First-principles data

1. Ac2MnO5 (Pnma), temperature: 500: Boltzmann equation in r2SCAN r2SCAN BTE mode-averaged phonon linewidth normalized by frequency at 500 K 6.07 %, proportion of κ_L due to wave-like phonon tunnelling at 500 K (Boltzmann equation, r2SCAN) 41.45 %